Calculated properties

Compound; Symmetry; Case; Method; Remark; Result
o-HfO₂ (Pca2₁, polar); -; clamped to the polar phase's (001) plane at +3% biaxial strain, in its own lowest orientation; HSE06 on r2SCAN+rVV10 geometries; not checked against measurements; "top of the occupied states relative to that of the polar orthorhombic Pca2_1 film, anion-aligned 0.00 eV; conduction-band offset relative to the polar Pca21 film (anion-aligned) -0.13 eV"
Ta(CH₃)Cl adsorbed on the Al-terminated Al₃Ta(110) surface; -; -; rev-vdW-DF2; -; "net Bader charge of the adsorbate -0.30 e; ΔΦ upon adsorption (1 adsorbate per 1.4 nm²) 0.39 eV; maximum harmonic vibrational wavenumber of the adsorbate 2988 cm^-1"
zinc-blende boron nitride; -; C_{N}, charge 0, spin 1/2, about C3v symmetry, nucleus: B with 4 N at 1.56 Å, 3.88 Å from the atom with the most spin, mean of 3 alike; PBEsol on HSE06 geometries; -; "a_iso(¹¹B) 0.34 MHz; ¹¹B anisotropic hyperfine constant b (A∥ = a + 2b) 0.80 MHz; boron-11 quadrupole coupling constant (QCC) -0.12 MHz; net spin within the atom's Voronoi cell 0.004 electrons"
gas-phase dissociative electron attachment e⁻ + Bi(OtBu) → Bi + OtBu⁻; -; -; PBE0-D3(BJ)//ωB97X-D3(BJ); not checked against measurements; thermodynamic threshold (T = 0 K) 0.58 eV
amorphous In-Ga-Zn oxide (In:Ga:Zn = 1:3:2); -; "Ga atom (bonded to 4 O; 3.54 Å from the defect) at interstitial H (charge -1; as a hydroxyl; nearest metals Ga at 2.4 Å, Zn at 2.6 Å, In at 3.0 Å, Ga at 3.1 Å and Zn at 3.3 Å)"; LAK on r2SCAN geometries; "such values missed their lab check; a learned potential made the glass; metals trap two of the electrons, and in HSE06 such forms are almost never as stable as charge +1; includes a lasting rearrangement of the glass"; ⁷¹Ga quadrupole coupling constant (C_Q) 12.6 MHz
bare (0001)-oriented ruthenium surface; -; "surface Ru atom (bonded to H and 9 Ru, and to C of the adsorbate; level with the adsorbate-free surface's top heavy atom; one of 2 alike) beside intact adsorbed Ta(NMe2)5, coverage 0.99 per nm²"; RPBE ΔSCF on r2SCAN+rVV10 geometries; "its lab check passed, but had no case like this; at best metastable, as a reacted form is lower"; "E_B(Ru 3d5/2) (E_F = 0, calibrated to one experimental line) 279.71 eV; XPS chemical shift of Ru 3d5/2 from the substrate component -0.28 eV"
a-SiO₂ (4.1 OH/nm²); -; adsorbed product of the step O-H* + Si(nPr)Cl3 → O-Si(nPr)Cl2* + HCl, coverage 0.69 per nm²; r2SCAN on r2SCAN+rVV10 geometries; "one small patch, and a learned potential made the glass; the surface is metastable, as it has a lower form; the product may have lower forms"; ΔVL on adsorption with respect to the adsorbate-free substrate 0.06 eV
gas-phase reaction GeMe3(OH) → GeMe2(OH) + Me; -; -; a collision-limit estimate on PBE0-D3(BJ); not checked against measurements; "log10 of an upper bound on the high-pressure rate constant in s⁻¹ at 200 °C -17.3; log10 of an upper bound on the high-pressure rate constant in s⁻¹ at 300 °C -11.0; log10 of an upper bound on the high-pressure rate constant in s⁻¹ at 400 °C -6.7"
Ta–O bond scission in TaO(OH)₂-OTaO(OH)₂, a molecular model of Ta₂O₅, via acidic hydrolysis with H₃O⁺ in water; -; 3 further explicit waters, etchant at 1 mol/L, hydrolysis; PBE0-D3(BJ)/SMD//B3LYP-D4; "this method missed its lab check; the change with temperature is unreliable; the metal has fewer neighbors than in many solids, so may react far more easily than its film; the metal may hold too few waters; ωB97M-V's barriers on metals are below measured ones; forms with a further bridge, which can be much lower, were left out"; "log10 of the reaction rate per bond in 1/s from the Eyring equation at 80 °C with 1 M etchant 2.1; log10 of the reaction rate per bond in 1/s from the Eyring equation at 160 °C with 1 M etchant 4.0"
monoclinic ZrO2; P21/c; La on Zr's site, charge +2, spin 3/2, about C1 symmetry, nucleus: O with 3 Zr at 2.09 to 2.27 Å and 1 O at 2.31 Å, 5.33 Å from the atom with the most spin; HSE; a lower, rearranged state exists; p-orbital spin population in the atom's PAW sphere 0.361 electrons
low-density a-InGaZnO₄ (ρ = 5.24 g/cm³); -; "O atom (bonded to 2 In and 1 Ga; 3.11 Å from the defect) at an O vacancy holding one H (charge +1; as H on metal; the missing O was bonded to 1 In, 1 Ga and 1 Zn; nearest metals Ga at 1.6 Å, Zn at 2.1 Å, In at 2.5 Å, Zn at 3.0 Å and In at 3.6 Å)"; r²SCAN; "not checked against measurements; a learned potential made the glass; without the cell's charged background, about 0.2 eV higher per unit of positive charge; with the core hole its sign may differ"; "O 1s binding energy shift in the initial-state approximation, relative to the O mean in the pristine film 0.01 eV; O 1s binding energy shift without final-state effects, relative to the same atom in the absence of the defect 0.14 eV"
Pd2 Si2 Sr1; No. 139; r2SCAN structure; GGA-PBEsol; -; "ballistic-limit conductance per cross-sectional area, current crossing the (001) plane 0.621 ×10¹⁵ S/m²; ballistic-limit conductance per cross-sectional area, current crossing the (100) plane 0.696 ×10¹⁵ S/m²; ballistic-limit conductance per cross-sectional area, current crossing the (110) plane 0.674 ×10¹⁵ S/m²; ballistic-limit conductance per cross-sectional area, current crossing the (101) plane 0.701 ×10¹⁵ S/m²; ballistic-limit conductance per cross-sectional area, current crossing the (111) plane 0.689 ×10¹⁵ S/m²"
Al2 Ca1; No. 227; V_{Al}; RPBE; the same calculation in r2SCAN missed its lab check on diffusion in compounds; "migration energy barrier 0.74 eV; diffusion activation energy Q, E_f + E_m, stoichiometric composition at 300 °C 1.93 eV"
wurtzite gallium nitride; -; (Si_{Ga}–Li_{Ga}) defect complex, charge -1, Cs symmetry, local vibrational mode: the 3rd highest of 5 found about its light atoms; RPBE at r2SCAN's lattice; "further local modes may be missing; may lie within the host's longitudinal optical band"; harmonic vibrational frequency 752 cm^-1
wurtzite AlN co-doped with Sr (8.33% of cation sites) and Hf (8.33% of cation sites); -; stress-free, one quasi-random Al40Sr4Hf4N48 cell; GGA-PBEsol; not checked against measurements; "a 3.222 Å; lattice constant c 5.089 Å"
the gas-phase dissociative electron attachment e⁻ + InF3(NHMe2) → InF3⁻ + HNMe2; -; -; r2SCAN-D4//ωB97X-D3(BJ); not checked against measurements; thermodynamic threshold (T = 0 K) -0.89 eV
H/Si(100)-(2×1) at one H per dimer atom; -; reaction Si-H* + HfCp2Me2 → Si-Me* + HfH(C5H5)2Me (HfCp2Me2 = bis(cyclopentadienyl)dimethylhafnium), 1.18 nm² cell; rev-vdW-DF2//r2SCAN+rVV10; r2SCAN+rVV10 missed its lab check on barriers; "barrier height measured from the adsorbed state 1.04 eV; transition-state energy relative to the separated reactants 0.53 eV"
amorphous Si3N4 with 4.3 NH2 and 4.3 NH per nm², carrying the product of Ru(tmm)(CO)3 → Ru(tmm)(CO)2* + CO; -; reaction Ru(tmm)(CO)2* + H2 → RuH(CO)2(tmm·H)* (and then RuC6H8O2 leaves to the gas), 1.16 nm² cell, gas at 10 Pa; transition-state theory on ωB97M-V//r2SCAN+rVV10; "not checked against measurements; its edge-sharing tetrahedra may be unusually reactive; one patch of a glass that a learned potential made; the slab has a lower form"; log k (base 10, k in s⁻¹) for the surface reaction from the adsorbed state at 250 °C 1.9
cobalt disilicide; No. 225; migration of the Ge interstitial; r²SCAN; -; "Bader charge on Ge in the most stable configuration -0.70 e; Ge magnetic moment in the lowest-energy configuration 0.0 μB; ground-state relaxation volume 14.5 Å3; shortest Ge–Co interatomic distance in the most stable configuration 2.40 Å; shortest Ge–Si interatomic distance in the most stable configuration 2.47 Å"
CH₂CH* → CH₂C* + H* on the N-terminated ε-TaN(101̄1) surface; -; -; harmonic transition-state theory on r2SCAN+rVV10//rev-vdW-DF2; the same calculation in rev-vdW-DF2 missed its lab check on barriers; "log10 of the forward rate constant in s⁻¹ at 200 °C 2.8; log10 of the forward rate constant in s⁻¹ at 300 °C 4.7; log10 of the forward rate constant in s⁻¹ at 400 °C 6.1; log10 of the backward rate constant in site⁻¹ s⁻¹ at 300 °C and unit coverages 1.5"
gas-phase reaction BiI3 → BiI2 + I; -; -; a collision-limit estimate on ωB97M(2)//PBE0-D3(BJ); not checked against measurements; "log10 of an upper bound on the high-pressure rate constant in s⁻¹ at 200 °C -3.2; log10 of an upper bound on the high-pressure rate constant in s⁻¹ at 300 °C 0.4; log10 of an upper bound on the high-pressure rate constant in s⁻¹ at 400 °C 2.8"
gaseous IrF; -; -; PBE0-D3(BJ); spin-orbit coupling is treated only roughly; "R(Ir-F), central atom-ligand 1.833 Å; intrinsic atomic orbital partial charge on the central iridium 0.47 e; Bader charge of the central Ir atom 0.55 e"
reaction Ti(N(CH3)2)2Cl2* → Ti(N(CH3)2)2Cl* + Cl* on N/Ti-terminated TiN(100); -; -; harmonic transition-state theory on r2SCAN+rVV10//rev-vdW-DF2; the same calculation in rev-vdW-DF2 missed its lab check on barriers; "log10 of the forward rate constant in s⁻¹ at 200 °C 1.2; log10 of the forward rate constant in s⁻¹ at 300 °C 3.3; log10 of the forward rate constant in s⁻¹ at 400 °C 4.9; log10 of the backward rate constant in site⁻¹ s⁻¹ at 300 °C and unit coverages 10.0; log10 of the fraction of gas-phase collisions with the surface that lead to reaction at 300 °C 0.0"
Al[N(CH₃)₂]3 adsorbate on the Al-terminated Al₃Ti(110) slab; -; -; rev-vdW-DF2; -; "minimum Al(ads)-Al(surf) bond distance 2.88 Å; shortest Al–Ti bond length between adsorbate and surface 2.93 Å; shortest N–Al bond length between adsorbate and surface 2.01 Å; longest Al–N bond in the adsorbed species 2.05 Å; longest C–N bond in the adsorbed species 1.48 Å"
isolated neutral Co–La atom pair; -; lowest electronic state found, spin-unrestricted; scalar-relativistic CCSD(T); unlike r2SCAN's; 2M_S at R = 0.6 Å 2
polar orthorhombic (Pca21) ZrO₂ with 12.5% Ce on the cation sites, the dopants filling adjacent cation planes in turn, normal to the b axis; -; stress-free, Zr28Ce4O64 cell, uniform polarization reversal with the polar and spacer layers swapping roles; r2SCAN+rVV10; "this method missed its lab check; real films switch at far lower fields"; "theoretical intrinsic coercivity from the steepest slope of the polarization-reversal path, forward 6.1 MV/cm; theoretical intrinsic coercivity from the steepest slope of the polarization-reversal path, backward 6.2 MV/cm"
gas-phase dissociative ionization e⁻ + Al(OMe)2 → Al(OMe) + OCH3⁺ (rearranged) + 2 e⁻; -; -; PBE0-D3(BJ)//ωB97X-D3(BJ); not checked against measurements; thermodynamic threshold (T = 0 K) 10.00 eV
Co (0001), bare; -; full inhibitor layer of butylphosphonic acid (bound by BuPO3H2 → PC4H10O3* + ½ H2), 1.47 nm² cell, 5.4 molecules per nm²; r2SCAN+rVV10; -; "mean O–Co bond distance between adsorbate and surface 2.06 Å; mean Bader (QTAIM) charge of a molecule's largest adsorbed fragment -0.68 e; change in the cell's dipole moment from the uninhibited surface (positive if its positive end points outward) 1.27 e Å"
transition state in the aqueous cleavage of the Si-C bond of Si(CH3)3-CH3 (a cluster model of a low-k organosilicate) by OH⁻; -; "3 further explicit waters, etchant at 1 mol/L, direct path with no adduct; at this point: Si-O forms, Si-C breaks and 2 H transfers"; ωB97M-V/SMD//B3LYP-D4; -; "Wiberg bond index of the Si–C bond to the leaving group 0.23; charge of the central Si in Knizia's intrinsic atomic orbital scheme 1.49 e; charge of the departing C atom in the intrinsic atomic orbital basis -1.02 e; Wiberg index for the partially formed Si-O bond 0.56"
wurtzite AlN co-doped with Mg (4.17% of cation sites) and Si (4.17% of cation sites); -; stress-free, one quasi-random Al44Mg2Si2N48 cell, uniform polarization reversal through the layered hexagonal structure; GGA-PBEsol; "the same calculation in r2SCAN+rVV10 missed its lab check; real films switch at far lower fields"; "theoretical intrinsic coercivity from the steepest slope of the polarization-reversal path, forward 28.4 MV/cm; theoretical intrinsic coercivity from the steepest slope of the polarization-reversal path, backward 28.4 MV/cm"
Mo (110), bare; -; full inhibitor layer of diethyl disulfide (bound by Et2S2 → 2 C2H5S*), 1.54 nm² cell, 2.6 molecules per nm²; r2SCAN+rVV10; -; "mean S–Mo bond distance between adsorbate and surface 2.45 Å; mean Bader (QTAIM) charge of a molecule's largest adsorbed fragment -0.62 e; change in the cell's dipole moment from the uninhibited surface (positive if its positive end points outward) 1.75 e Å"
the gas-phase dissociative ionization e⁻ + Mg(OAc) → Mg⁺ + OAc + 2 e⁻; -; -; PBE0-D3(BJ)//ωB97X-D3(BJ); not checked against measurements; thermodynamic threshold (T = 0 K) 11.09 eV